Calculated properties

trigonal In3SeF7 in P3m1, no. 156 by r²SCAN+rVV10 → dE_g/dP -134 meV/GPa, calculated band gap volume deformation potential 1.41 eV, calculated direct-gap volume deformation potential aV 0.83 eV, bulk modulus 10.5 GPa
orthorhombic Ni6OF11 in Amm2, no. 38 by r²SCAN+U → dE_g/dP -32.1 meV/GPa, calculated band gap volume deformation potential 3.95 eV, volume dependence of the magnetic moment, ∂ln m/∂ln V 0.05, bulk modulus 123 GPa
monoclinic Rb2Sb4O11 in C2/m, no. 12 by r²SCAN → dE_g/dP 79.4 meV/GPa, calculated band gap volume deformation potential -6.29 eV, calculated direct-gap volume deformation potential aV -6.85 eV, bulk modulus 79.3 GPa
orthorhombic KGaCl4 (potassium tetrachlorogallate) in Pnma, no. 62 by r²SCAN+rVV10 → dE_g/dP 21.2 meV/GPa, calculated band gap volume deformation potential -0.31 eV, calculated direct-gap volume deformation potential aV -0.31 eV, bulk modulus 14.8 GPa
monoclinic VAgF5 in C2/c, no. 15 by r²SCAN+U → dE_g/dP 78.8 meV/GPa, calculated band gap volume deformation potential -1.17 eV, calculated direct-gap volume deformation potential aV -1.32 eV, volume dependence of the magnetic moment, ∂ln m/∂ln V -0.13, bulk modulus 14.8 GPa
monoclinic Ba2P7I in P21/m, no. 11 by r²SCAN+rVV10 → dE_g/dP -119 meV/GPa, calculated band gap volume deformation potential 3.88 eV, calculated direct-gap volume deformation potential aV 3.11 eV, bulk modulus 32.7 GPa
ScMo2O7F in P2/c by r²SCAN → dE_g/dP -29.2 meV/GPa, calculated band gap volume deformation potential 3.28 eV, calculated direct-gap volume deformation potential aV -0.44 eV, bulk modulus 112 GPa
monoclinic YLuO3 in C2, no. 5 by r²SCAN → dE_g/dP 19.4 meV/GPa, calculated band gap volume deformation potential -3.04 eV, calculated direct-gap volume deformation potential aV -3.04 eV, bulk modulus 157 GPa